{"compound": "beta-gallium oxide", "system": "bromine incorporated on the oxygen sublattice, O site surrounded by 3 Ga atoms averaging 1.91 Å away, m_tot(q = +3) = 0 μB, m_tot(q = +2) = 1 μB", "method": "DD-r²SCAN", "remark": "one charge is never the lowest (negative U); one vibration describes it poorly; from an extrapolated curve; such values missed their lab check", "Huang–Rhys factor in charge state +3, starting from the geometry of charge state +2": 55}
{"compound": "quartz (silica)", "space_group": "P3₂21", "system": "sulfur incorporated on the oxygen sublattice paired with tin incorporated on the silicon sublattice, total magnetic moment 0 μB for q = 0 and 1 μB for q = -1", "method": "DD-r²SCAN", "remark": "one vibration describes it poorly; such values missed their lab check", "Huang–Rhys factor in charge state 0, starting from the geometry of charge state -1": 85, "effective vibrational energy ħΩ of the charge 0 state along the 0/-1 configuration coordinate [meV]": 20, "Huang–Rhys factor in charge state -1, starting from the geometry of charge state 0": 70, "effective vibrational energy ħΩ of the charge -1 state along the 0/-1 configuration coordinate [meV]": 25, "emission FWHM at 0 K for electron capture in charge state 0 [eV]": 0.51, "luminescence band width at 0 K for capture of a hole by the defect with charge -1 [eV]": 0.61}
{"compound": "hexagonal gallium nitride", "system": "calcium incorporated on the gallium sublattice paired with phosphorus incorporated on the nitrogen sublattice, spin magnetic moments of 0 and 1 μB in charge states +1 and 0, respectively, metastable in charge state 0", "method": "HISS", "remark": "a lower electronic state was found; one vibration describes it poorly; such values missed their lab check", "Huang–Rhys factor in charge state +1, starting from the geometry of charge state 0": 39, "effective vibrational energy ħΩ of the charge +1 state along the +1/0 configuration coordinate [meV]": 50, "Huang–Rhys factor in charge state 0, starting from the geometry of charge state +1": 69, "effective vibrational energy ħΩ of the charge 0 state along the +1/0 configuration coordinate [meV]": 35}
{"compound": "sapphire (alumina)", "system": "magnesium incorporated on the aluminum sublattice paired with interstitial hydrogen, spin magnetic moments of 0 and 1 μB in charge states 0 and -1, respectively, metastable in charge state 0", "method": "r²SCAN", "remark": "one charge is never the lowest (negative U); one vibration describes it poorly; from an extrapolated curve; such values missed their lab check", "Huang–Rhys factor in charge state -1, starting from the geometry of charge state 0": 59}
{"compound": "beta-silicon nitride", "space_group": "P6₃/m", "system": "carbon incorporated on the silicon sublattice paired with germanium incorporated on the silicon sublattice, spin magnetic moments of 1 and 0 μB in charge states +1 and 0, respectively, metastable in charge state 0", "method": "HSE06", "remark": "one vibration describes it poorly; from an extrapolated curve; such values missed their lab check", "Huang–Rhys factor in charge state +1, starting from the geometry of charge state 0": 31}
{"compound": "HfZrO4", "space_group": "Pc", "system": "Mg on Hf's site next to interstitial H, net spin 1 μB at charge -2 and 0 μB at charge -3", "method": "HSE06", "remark": "one charge is never the lowest (negative U); the pair isn't bound at some charges; one vibration describes it poorly; such values missed their lab check", "Huang–Rhys factor in charge state -2, starting from the geometry of charge state -3": 28, "effective vibrational energy ħΩ of the charge -2 state along the -2/-3 configuration coordinate [meV]": 85, "effective vibrational energy ħΩ of the charge -3 state along the -2/-3 configuration coordinate [meV]": 44}
{"compound": "wurtzite ZnO", "space_group": "P63mc", "system": "Au on Zn's site, net spin 0 μB at charge +1 and 1 μB at charge 0", "method": "HISS", "remark": "a lower electronic state was found; one vibration describes it poorly; such values missed their lab check", "Huang–Rhys factor in charge state +1, starting from the geometry of charge state 0": 34, "effective vibrational energy ħΩ of the charge +1 state along the +1/0 configuration coordinate [meV]": 42, "Huang–Rhys factor in charge state 0, starting from the geometry of charge state +1": 49, "effective vibrational energy ħΩ of the charge 0 state along the +1/0 configuration coordinate [meV]": 41}